The (100) surface of orthorhombic AlV₅ in Cmmm, #65 (d_slab = 4.3 Å) was studied in DFT-HSE06, where its theoretical band gap equals 0.00 eV.

Within DFT (LDA), PrTiGe in P4/nmm is found to have a theoretical band gap of 0.00 eV.